{"formula": "InAl3AsSb3", "sg": "R3m", "xc": "SCAN", "remark": "doubtful: it includes the strain energy of another functional's geometry", "formation energy [eV per atom]": -0.3}